At the PET-MAD-S 1.6 (machine-learned potential) level, WCu2Al8 [C2/m] shows an enthalpy of formation of -0.11 eV atom⁻¹.
According to SevenNet-0 (machine-learned potential), CrGa2Sb2 [#72] has an enthalpy of formation of -0.03 eV atom⁻¹.
At the RPA@r²SCAN level, La2V2C3 [#12] shows an enthalpy of formation of -0.34 eV atom⁻¹.
At the PET-OMat-S (machine-learned potential) level, Ti2VMoC4 [#12] shows an enthalpy of formation of -0.59 eV atom⁻¹.
According to PET-MAD-S 1.6 (machine-learned potential), Li2TlICl2 [#121] has an enthalpy of formation of -1.62 eV atom⁻¹.
According to DFT-r2SCAN, Sr4RhAg3 [#166] has an enthalpy of formation of -0.21 eV atom⁻¹.
According to DFT (LDA), TaNbNiAl5 [Pmm2] (remark: doubtful: it includes the strain energy of another functional's geometry) has an enthalpy of formation of -0.32 eV atom⁻¹.
According to r²SCAN+rVV10, HgSn2Zn3O6 [#99] has an enthalpy of formation of -1.05 eV atom⁻¹.
At the MACE-MPA-0+D3(BJ) (machine-learned potential) level, CsKI2O6 [#6] shows an enthalpy of formation of -1.29 eV atom⁻¹.
At the BEEF-vdW level, Ag2P2S7 [#12] (remark: doubtful: it includes the strain energy of another functional's geometry) shows an enthalpy of formation of 0.05 eV atom⁻¹.
At the MACE-MPA-0 (machine-learned potential) level, In3As2Sb [#71] shows an enthalpy of formation of -0.02 eV atom⁻¹.
At the DFT-PBEsol level, Rh3Co4Ag [#8] shows an enthalpy of formation of 0.17 eV atom⁻¹.
At the DFT-r2SCAN level, BaSr3Pb4Bi4S2 [#38] shows an enthalpy of formation of -0.71 eV atom⁻¹.
According to DFT-r2SCAN, Ir3Sn7 [#229] has an enthalpy of formation of -0.26 eV atom⁻¹.
At the SOGGA level, BaZnGa2Ge [#119] shows an enthalpy of formation of -0.41 eV atom⁻¹.
According to DFT (LDA), Pd2AuCoSn4 [#164] (remark: doubtful: it includes the strain energy of another functional's geometry) has an enthalpy of formation of -0.34 eV atom⁻¹.